Ba<sub>2</sub>LaNbO<sub>6</sub> (I4/m), +0.8% axial strain in the [100] direction
functional: r2SCAN
remark: without LO-TO splitting
ω<sub>max</sub>(Γ): 767 cm⁻¹

hcp Ru, -3% axial strain in the [11-20] direction
functional: PBEsol
calculated E<sub>gap</sub>: 0.0 eV
measured: unstrained Ru (hexagonal, P63/mmc): band gap 0 eV (a metal, no gap)

YScGe<sub>2</sub>O<sub>7</sub> (C2), -0.8% isotropic strain within the (001) plane
functional: HSE06+BSE
index of refraction n at a wavelength of 589 nm accounting for electron-hole attraction: 1.938

InAl<sub>2</sub>NP<sub>2</sub> (Imm2), under an applied pressure of 2 GPa
functional: r2SCAN
softest optical mode frequency at q = 0 (negative if unstable): 127.9 cm⁻¹
isotropic average of the lattice thermal conductivity tensor at 300 K: 32.15 W/m·K
average lattice thermal conductivity of the isotopically pure crystal at 300 K: 32.23 W/m·K

ScIn<sub>2</sub>GaN<sub>4</sub> (Pmm2)
functional: HSE06
remark: without LO-TO splitting
ω<sub>max</sub>(Γ): 632 cm⁻¹

Ta<sub>10</sub>CoIr (C2/m)
functional: SCAN+rVV10
calculated E<sub>gap</sub>: 0.0 eV

Ni<sub>2</sub>AlSi (Fm-3m)
functional: r2SCAN
atomic volume: 11 A^3/atom

Ta<sub>8</sub>In (I4/mmm), with the lattice vectors of Ta<sub>8</sub>Al
functional: r2SCAN
average nearest-neighbor distance ⟨d<sub>NN</sub>⟩: 2.821 Å
mean bond length between the In site and its 8 nearest neighbours: 2.892 Å